{"formula": "tetragonal TaVRh2", "sg": "P4/mmm", "xc": "RPA@r²SCAN", "energy of mixing from VRh and TaRh in the P4/mmm structure [meV/atom]": -8.575}
{"formula": "tetragonal Ta3VRh4", "sg": "I4/mmm", "xc": "LDA", "remark": "doubtful: it includes the strain energy of another functional's geometry", "energy of mixing from VRh and TaRh in the P4/mmm structure [meV/atom]": 12.57}